Computed values

Crystal, Symmetry, System, Method, Remark, Result
ZrBe2, P6/mmm, r2SCAN structure, r2SCAN+SOC, the lattice has imaginary phonons at 295 K in one or more functionals, G/A (ballistic) across (0001) 0.940 ×10¹⁵ S/m²; G/A (ballistic) across (10-10) 0.640 ×10¹⁵ S/m²; G/A (ballistic) across (11-20) 0.657 ×10¹⁵ S/m²; G/A (ballistic) across (10-11) 0.834 ×10¹⁵ S/m²
interstitial H in amorphous In-Ga-Zn-O with an In:Ga:Zn atomic ratio of 5:1:3, -, "+1 charge, hydroxyl H on an O linked to Zn at 2.25 Å and In at 2.33, 2.48 Å, next O at 2.46 Å from H", r2SCAN meta-GGA, a learned potential made the glass; this method's wavenumbers just missed their lab check, "ω(O-H), harmonic stretch 3705 cm^-1; O–H bond length 0.969 Å; q_Bader(H) 0.56 e"
bare Cu(111), -, "bis(dimethylamino)dimethylsilane adsorbed, 0.88 nm² cell", transition-state theory on rev-vdW-DF2//r2SCAN+rVV10, this method missed its lab check on desorption, base-10 logarithm of the rate constant for desorption of the intact molecule in s⁻¹ at 150 °C 11.5
gas-phase reaction Cd(OH)2 → Cd(OH) + OH, -, -, ωB97M(2)//PBE0-D3(BJ), not checked against measurements, reaction enthalpy for bond cleavage at 298 K 344.0 kJ mol⁻¹
amorphous Ta2O5, -, "reaction Ta-O + HF → Ta-F + H-O of one molecule with one Ta-O bond, at one 1.84 Å bond picked as typical, with the attacked Ta bonded to 6 O, and the leaving O to 2 Ta at an angle of 145° to the bond", rev-vdW-DF2 on r2SCAN+rVV10 geometries, the same calculation in r2SCAN+rVV10 missed its lab check on reaction energies; a learned potential made the glass; other bonds change too; the search is unsure in glasses with a metal; the attacked bond doesn't fully break, "net reaction energy E_rxn (reference: molecule in vacuum and empty glass matrix, negative values favorable) 0.18 eV"
the aqueous cleavage of the Si-O bond of Si(OSiH3)(OH)2-OH (a cluster model of SiO2) by F⁻, -, "3 further explicit waters, etchant at 1 mol/L, an alternative to the lowest path found, associative path", LC-ωPBE-D3(BJ)/SMD//B3LYP-D4, this method missed its lab check, Gibbs energy of activation at 25 °C taken as the largest increase from the reactants or any preceding minimum 94.4 kJ mol⁻¹
reaction Ir(C2H4)(Cp)* → Ir(C2H4)* + (Cp)* on Al/Ir-terminated IrAl(110), -, -, harmonic transition-state theory on optB88-vdW//rev-vdW-DF2, the same calculation in rev-vdW-DF2 missed its lab check on barriers, log10 of the forward rate constant in s⁻¹ at 200 °C 5.0; log10 of the forward rate constant in s⁻¹ at 300 °C 6.4; log10 of the forward rate constant in s⁻¹ at 400 °C 7.4; log10 of the reverse reaction rate per site in s⁻¹ at unit coverages and 300 °C 6.3
TaN, P-6m2, "free-standing 0.61 nm diameter [2-1-10] nanowire, 8 atoms per repeat, as Ta4N4", r2SCAN meta-GGA, "magnetic here, unlike the bulk, perhaps spuriously", "mean change in bond length after relaxation, relative to the as-cut structure -5.1 %; greatest width of the nanowire between atomic centres 5.2 Å"
bare anatase-phase TiO2 (101) substrate, -, "O atom (bonded to C, and to Ti of the surface) of intact adsorbed HCOOH, at a coverage of 0.86/nm²", r2SCAN ΔSCF on r2SCAN+rVV10 geometries, -, "O 1s core-level binding energy (CLBE, from the surface's pre-adsorption vacuum level, aligned to one measured peak) 538.29 eV; ΔBE(O 1s) vs. the substrate peak 2.71 eV; initial-state contribution to the substrate-referenced oxygen 1s binding-energy shift 0.76 eV; final-state term of ΔEB(O 1s) relative to the substrate peak 1.95 eV"
tetragonal ZrO2 in P42/nmc with Al at 6.25% and Ge at 3.12% of the cation sites and O vacancies at 1.56% of the O sites for charge neutrality, -, "0 GPa, Zr29Al2GeO63 quasirandom supercell, single configuration", DFT-LDA, the same calculation in r2SCAN+rVV10 missed its lab check, average low-frequency dielectric constant at constant strain 34.6; smallest principal component of the clamped static dielectric tensor 24.7; intermediate principal component of the static permittivity tensor (clamped) 36.1; highest principal static relative permittivity at constant strain 42.9
gas-phase reaction [SrCl2]2 → 2 SrCl2, -, -, a collision-limit estimate on ωB97M(2)//PBE0-D3(BJ), not checked against measurements, upper bound on log10(k∞/s⁻¹) at 200 °C -8.0; upper bound on log10(k∞/s⁻¹) at 300 °C -3.4; upper bound on log10(k∞/s⁻¹) at 400 °C -0.1
OH⁻-induced rupture of the Si–Si bond in the model silicon cluster SiH3-SiH3 in water, -, "associative pathway, 3 additional explicit waters, etchant concentration 1 mol/L", r2SCAN-D4/SMD//B3LYP-D4, this method missed its lab check, "Gibbs energy of activation at 25 °C taken as the largest increase from the reactants or any preceding minimum 49.5 kJ mol⁻¹; log₁₀(k_TST/s⁻¹) per bond (25 °C, [etchant] = 1 M) 4.1"
gas-phase dissociative ionization e⁻ + SnH2Et → SnH2 + C2H5⁺ + 2 e⁻, -, -, ωB97M-V//ωB97X-D3(BJ), not checked against measurements, thermochemical threshold at 0 K 9.54 eV
gas-phase electron-impact dissociative ionization C2H5Cl + e⁻ → CH3⁺ + CH2Cl + 2e⁻, -, parent molecule: chloroethane, CCSD(T)//ωB97X-D3(BJ), -, thermochemical threshold at 0 K 13.57 eV
substitutional S on one Si site 0.4 Å below the Si-terminated TaSi2(10-12) surface, -, -, rev-vdW-DF2, this method missed its lab check on pure metals, "substitution energy of S for Si (S referenced to gas-phase H2S minus H2, Si to solid Si) -1.32 eV; ΔE_seg (this site minus the equivalent site at 4.2 Å depth) -1.81 eV"
hydrogen interstitial near the heterointerface of an amorphous Al2O3 film on amorphous InGaZn4O7, -, "1.5 Å inside a-Al2O3 from interface 2, coordinated by 1 O (q = +1) or 2 In (q = -1), EF = EV of a-InGaZn4O7, H2 molecule reference", HISS, one site in one model; not checked against measurements, defect formation energy E_f for q = +1 -3.29 eV
a-SiO2 with CH3 bonded to surface Si at 4.1 groups/nm², -, "C atom (in a molecule with no bond to the surface; bonded to H, O and C) of intact adsorbed benzaldehyde, at a coverage of 0.69/nm²", r2SCAN ΔSCF on r2SCAN+rVV10 geometries, "not checked against measurements; one small patch, and a learned potential made the glass; at best metastable, as a reacted form is lower", "core-level C 1s binding-energy shift (relative to C bonded to H, O and C in gaseous benzaldehyde) -1.21 eV; initial-state part of the C 1s shift (relative to C bonded to H, O and C in gaseous benzaldehyde) -0.22 eV; final-state (screening) part of the C 1s shift (relative to C bonded to H, O and C in gaseous benzaldehyde) -0.99 eV"
"amorphous Si3N4, surface groups: 4.3 NH2/nm² + 4.3 NH/nm²", -, "tetrakis(dimethylamido)hafnium adsorbed on a full inhibitor layer of dichlorodimethylsilane (bound by SiMe2Cl2 + H* → SiC2H6Cl* + HCl; 2.6 per nm²), 1.16 nm² of surface per supercell", transition-state theory on HSE06-D3(BJ)//r2SCAN+rVV10, not checked against measurements; one patch of a glass that a learned potential made; the slab has a lower form; with estimated vibrations, kB T² d ln k_des/dT for molecular desorption at 250 °C 0.71 eV; base-10 logarithm of the rate constant for desorption of the intact molecule in s⁻¹ at 150 °C 10.6; base-10 logarithm of the rate constant for desorption of the intact molecule in s⁻¹ at 250 °C 12.3
gallium nitride, P63mc, (0001) I3 (T2) stacking fault, LDA on r2SCAN geometries, -, "electron potential energy discontinuity at the fault, positive if higher on the cation-face side -0.173 eV"
wurtzite AlN co-doped with Mg (12.5% of cation sites) and Zr (12.5% of cation sites), -, "0 GPa, Al36Mg6Zr6N48 quasirandom supercell, single configuration", DFT-LDA, -, longitudinal sound velocity v33^D 8.91 km/s
Nb4B3C2, Cmcm, "r2SCAN-relaxed structure, c < a < b", LAK, -, "resistivity–mean free path product for transport along a, constant-λ approximation 16.2 ×10⁻¹⁶ Ω m²; ρ₀λ product along b (constant mean free path approximation) 58.9 ×10⁻¹⁶ Ω m²; product of bulk resistivity and electron mean free path for current along c, with constant mean free path 15.5 ×10⁻¹⁶ Ω m²; resistivity times electron mean free path (same λ for all states, from the directional mean of the conductivity) 20.9 ×10⁻¹⁶ Ω m²"
InGaZnO4 in a low-density amorphous state at 5.24 g/cm³, -, "O atom (bonded to 3 In; 3.44 Å from the defect) at interstitial H (charge -1; as a hydroxyl; nearest metals Ga at 2.5 Å, In at 2.6 Å, In at 2.8 Å, In at 2.8 Å and In at 3.1 Å)", LAK on r2SCAN geometries, "such values missed their lab check; a learned potential made the glass; metals trap two of the electrons, and in HSE06 such forms are almost never as stable as charge +1", oxygen-17 quadrupolar coupling C_Q 4.74 MHz
methyl-terminated OSG (SiCOH) with Me/Si = 1.0 (Si22C22O33H66 cell), -, "reaction Si-O + HF → Si-F + H-O of one molecule with one Si-O bond, scissile bond of 1.64 Å chosen to give a low-energy transition structure, attacked Si center bearing 2 O and 2 C, departing O 2-fold coordinated by Si with a bond angle of 137°", r2SCAN+rVV10, the glass is a bond-switching model, theoretical supercell bandgap at the Γ point prior to insertion of the molecule 5.91 eV; theoretical Γ-point band gap of the supercell in the pre-reaction complex 6.14 eV; theoretical supercell band gap at Γ in the product state 6.11 eV
adsorbed cyclo-C(CHCH3)CHCHCHCH on the (110) surface of molybdenum, -, -, rev-vdW-DF2, -, vibrational zero-point energy change accompanying adsorption -0.08 eV; Bader net charge Q_ads -1.11 e; ΔΦ_ads at an area of 1.12 nm² per adsorbate -0.85 eV; highest unscaled harmonic adsorbate frequency ω_max 3103 cm^-1